[DFT (r2SCAN)] amorphous InGaZnO4 of low density (5.53 g/cm³), O atom (bonded to 1 In and 3 Zn at 1.91 to 2.14 Å), defect-free, quenched sample 1 (remark: such values missed their lab check; a learned potential made the glass; the sign means little, as η is near 1): C_Q(¹⁷O) = 2.45 MHz, η_Q = 0.96